Calculated properties

compound; symmetry; system; theory; remark; magnetization M [μB per atom]
NpH2; Fm-3m; (111) surface, 14.8 Å film; rVV10; not the ground state; 1.30
trigonal CsYMnBr6 (11-20) surface; P312; 3.5-Å-thick slab; DFT (LDA); -; 0.56
V4FeGe3; I4/mcm; -; BEEF-vdW; -; 0.28
tetragonal FeCu8 (110) surface; I4/mmm; 10.7-Å-thick slab; DFT-PBEsol; not the ground state; 0.31
tetragonal MnAg3S4 (100) surface; I-42m; 11.2-Å-thick slab; DFT-HSE06; -; 0.25
hexagonal HCoOCl; P63mc; -; r2SCAN+rVV10; -; 0.75
cubic Cu4ZnCdO8; F-43m; -; DFT-PBEsol; -; 0.46
Mg2NiCoSb2; Ibam; -; DFT-PBEsol; -; 0.15